Computed values

DFT-r2SCAN gives Cd4HgS4Te [#119] (remark: without LO-TO splitting) a highest optical phonon frequency at Γ of 273 cm-1.
PET-OMat-S (machine-learned potential) predicts that Ca3Zn [#221] (remark: without LO-TO splitting) has a highest optical phonon frequency at Γ of 216 cm-1.
CHGNet 0.3.0 (machine-learned potential) predicts that L12 GeNi3 [#221] (remark: without LO-TO splitting) has a highest optical phonon frequency at Γ of 199 cm-1.
HISS gives BiCuIn2Sn [#156] (lattice fixed to that of AuIn2SnBi) (remark: without LO-TO splitting) a highest optical phonon frequency at Γ of 138 cm-1.
DFT-PBEsol predicts that CoAu2CuSn2 [Immm] (remark: not the ground state; without LO-TO splitting) has a highest optical phonon frequency at Γ of 199 cm-1.
DFT (LDA) gives Bi2OS2 [#129] (remark: without LO-TO splitting) a highest optical phonon frequency at Γ of 477 cm-1.
rVV10 gives silicon(IV) bromide [#121] (remark: without LO-TO splitting) a highest optical phonon frequency at Γ of 436 cm-1.
DFT-PBEsol gives CoNb2Ni3 [#166] (remark: without LO-TO splitting) a highest optical phonon frequency at Γ of 397 cm-1.
DFT-PBEsol predicts that Hg3S2Se [#31] (remark: without LO-TO splitting) has a highest optical phonon frequency at Γ of 270 cm-1.
DFT-HSE06 predicts that LaCuS2 [Pmma] (remark: without LO-TO splitting) has a highest optical phonon frequency at Γ of 391 cm-1.
PET-OMAD-S (machine-learned potential) gives monoclinic C5Nb6 [#12] (remark: without LO-TO splitting) a highest optical phonon frequency at Γ of 687 cm-1.
DFT-r2SCAN gives LaSe2Tl [#194] (remark: without LO-TO splitting) a highest optical phonon frequency at Γ of 190 cm-1.